DFT results

Compound, Space group, Case, Theory, Remark, Result
AlGa2Bi2Sb5, R3m, in the In2Ga2AlSb5 lattice, MVS, -, electronic density of states near the Fermi level (within about 0.2 eV) 0.282 states/eV per atom
Au5MgAs, P4/mmm, in the MgPt5As lattice, r2SCAN+D3(BJ), doubtful, electronic density of states near the Fermi level (within about 0.2 eV) 0.246 states/eV per atom
GaIn4AsSb4, R3m, under 1.5 GPa pressure, DFT (PBEsol), -, electronic density of states near the Fermi level (within about 0.2 eV) 0.046 states/eV per atom
Ag2Pt3Sr, P6/mmm, -, OFR2, -, electronic density of states near the Fermi level (within about 0.2 eV) 0.343 states/eV per atom
Ni5Sc, F-43m, -, DFT (PBEsol), -, electronic density of states near the Fermi level (within about 0.2 eV) 1.427 states/eV per atom
CuRhSe2, R-3m, -, DFT (PBEsol), -, electronic density of states near the Fermi level (within about 0.2 eV) 0.521 states/eV per atom; average vF 4.137 10⁵ m/s
V4Al3, I4/mmm, -, vdW-DF-cx, -, electronic density of states near the Fermi level (within about 0.2 eV) 0.627 states/eV per atom
AuZn5, P-62m, -, vdW-DF-C09, -, electronic density of states near the Fermi level (within about 0.2 eV) 0.157 states/eV per atom
Zn2ZrY, Fm-3m, -, TM, -, electronic density of states near the Fermi level (within about 0.2 eV) 1.016 states/eV per atom; average vF 2.421 10⁵ m/s
NiCaO2, Cmcm, -, DFT (PBEsol), -, electronic density of states near the Fermi level (within about 0.2 eV) 0.376 states/eV per atom; degree of spin polarisation around EF -34.79 %; largest atomic spin magnetic moment 0.362 μB
AgPtW, P4/nmm, (001) plane strained biaxially by +2.4%, DFT (r2SCAN), -, electronic density of states near the Fermi level (within about 0.2 eV) 0.397 states/eV per atom; strain energy per atom 20.25 meV/atom; average in-plane stress (tensile positive) 7.848 GPa
Sn2CGe, P6_3mc, (10-10) plane strained biaxially by -2.4%, OFR2, -, electronic density of states near the Fermi level (within about 0.2 eV) 0.170 states/eV per atom
LaRh2PtB, P4/mmm, on the lattice of YRh2PtB, DFT (r2SCAN), -, electronic density of states near the Fermi level (within about 0.2 eV) 0.159 states/eV per atom
Pd3Nb2, Immm, -3% [010] uniaxial strain, hybrid DFT (HSE06), -, electronic density of states near the Fermi level (within about 0.2 eV) 0.550 states/eV per atom; strain energy per atom 7.092 meV/atom; uniaxial normal stress (compression negative) -4.824 GPa
AlNi2Mo, P4/mmm, strained +4.5% in shear between [110] and [001], LDA (VWN)+SOC, -, electronic density of states near the Fermi level (within about 0.2 eV) 0.774 states/eV per atom; average vF 3.800 10⁵ m/s
ZnCd3Ca, I4mm, -, LAK, -, electronic density of states near the Fermi level (within about 0.2 eV) 0.447 states/eV per atom